Simulation summary

| compound | space group | system | method | remark | result | expt. |
|---|---|---|---|---|---|---|
| Cu$_2$MoTe$_4$ | I$\bar{4}$2m | start: r²SCAN | GW (G0W0@r2SCAN) | - | calculated band gap 1.0 eV | - |
| YAlHf$_2$O$_7$ | Cmcm | interstitial chlorine atom (Cl$_\text{i}$) | the study of a defect (r2SCAN, against HSE06's band edges) | - | ΔH$_f$ of the defect at E$_F$ = E$_{VBM}$ + E$_g$/2 in its most favorable growth limit 5.35 eV; formation energy of interstitial Cl at mid-gap, referenced to elemental Cl 4.15 eV | - |
| CoAl3 | P63/mmc | (10-13) surface, no spin | r2SCAN | - | surface energy γ 1.6 J m-2 | - |
| Mg$_{11}$Ga$_{18}$S$_{36}$ | P1 | - | HSE06 | - | calculated minimum vertical gap between the valence and conduction bands 3.66 eV; calculated energy gap including spin-orbit interaction 3.63 eV; density 2.90 g cm⁻³ | - |
| HfCu$_6$Zn$_2$Ga$_4$ | Immm | - | r2SCAN | - | net spin moment 0.0 μ_B/atom | - |
| Ta10O11 | P4/mmm | - | r2SCAN | - | E$_f$ -2.2 eV/atom | - |
| Cr$_3$Se$_5$ | P2/m | - | r2SCAN | - | density 5.54 g cm⁻³; ΔE vs. competing phases 108 meV per atom; cohesive energy of the solid 3.56 eV/atom; DOS at the Fermi level 0.20 per eV per atom | - |
| In$_{18}$GeSb$_6$S$_{35}$(011) surface | Pm | - | r2SCAN | perhaps lowered by a distortion | surface energy γ 0.2 J m-2 | - |
| La4NiBi2 | I-42d | (312) surface, no spin | PBEsol | perhaps lowered by a distortion | surface energy γ 0.9 J m-2 | - |
| VW(110) surface | Imma | - | r2SCAN | - | WF 4.1 eV | - |
| CoGaAl$_2$ | P4$_2$/mnm | - | HSE06 | - | calculated band gap 0.0 eV | - |
| Sr12Be17O29 | F-43m | - | HSE06 | - | calculated minimum vertical gap between the valence and conduction bands 4.82 eV | - |
| half-Heusler ScPdSb | - | - | r2SCAN | - | volume 21 A^3/atom | - |
| YNi$_5$Si$_2$ | Immm | interstitial helium atom (He$_\text{i}$) | r2SCAN | in a cell of 16 atoms | interstitial helium binding energy -2.61 eV; ΔV on adding one He atom 7.8 Å³ | - |
| BaLaYSnOS | Cmcm | - | r2SCAN+rVV10 | - | modulus of rigidity (G) 34 GPa; E-modulus 87 GPa | - |
| La$_2$MgMoO$_6$ | P2$_1$/c | - | r2SCAN+U | - | net spin moment 0.0 μ_B/atom | - |
| Cs$_3$Ta$_{14}$W$_8$Sn$_2$Sb$_4$ | C2/m | - | r2SCAN+rVV10 | - | bulk elastic modulus 52 GPa | - |
| Li$_3$In$_2$AlTe$_6$ | I$\bar{4}$2d | - | r2SCAN+rVV10 | - | net spin moment 0.0 μ_B/atom | - |
| Cu$_2$Ti$_3$O$_8$ | C2/m | - | r2SCAN+U | - | volume 11 A^3/atom | - |
| FeCoSb | F-43m | - | r2SCAN | - | bulk elastic modulus 144 GPa | - |
| Li$_4$Ca$_4$Si$_2$S$_5$ | R$\bar{3}$m | - | r2SCAN | - | net spin moment 0.0 μ_B/atom | - |
| MgHf$_2$TiN$_4$(10$\bar{1}$2) surface | P$\bar{6}$m2 | - | r2SCAN | - | surface energy γ 2.0 J m-2 | - |
| hcp Ag | P63/mmc | - | r2SCAN+rVV10 | - | density 10.56 g cm⁻³; ΔE vs. competing phases 5 meV per atom; cohesive energy of the solid 3.16 eV/atom; DOS at the Fermi level 0.27 per eV per atom | Ag (Fm-3m): density 10.5 g/cm³ (pure), cohesive energy 284.9 kJ/mol |
| K2LiGdH6 | Fm-3m | (111) surface | r2SCAN+rVV10 | - | surface energy γ 0.2 J m-2 | - |
| AlZr$_3$Si$_2$S$_3$ | Pmmn | - | r2SCAN | - | bulk elastic modulus 131 GPa | - |
| MnCoSb$_2$(10$\bar{1}$2) surface | P$\bar{3}$m1 | - | r2SCAN | - | WF 4.6 eV | - |
| K$_{12}$Ir$_4$O$_{17}$ | Pmm2 | - | r2SCAN | - | first-step weight loss due to O$_2$ release 1.1 % | - |
| Ga$_2$Al$_7$(301) surface | Immm | - | r2SCAN | - | surface energy γ 0.8 J m-2 | - |
| KLiMgTe$_2$ | I$\bar{4}$m2 | - | optB86b-vdW | - | volume 30 A^3/atom | - |
| Sr$_{16}$Sn$_7$PoO$_{32}$(010) surface | P2/m | - | r2SCAN | - | surface energy γ 0.9 J m-2 | - |
| CaRh$_3$Be$_2$ | P6/mmm | - | r2SCAN | - | E$_f$ -0.5 eV/atom | - |
| NdBi$_{11}$SbOSe$_7$(001) surface | Cm | - | r2SCAN | on the Se side of (001), O next to Nd, H to O | E$_{FS}$(H$_2$O dissociation, adjacent fragments, r²SCAN) -0.79 eV | - |